Computed values

## Al₂InGaP₃Sb in Amm2
r2SCAN+rVV10+SOC results
remark: doubtful
m_e*: 0.22 m_0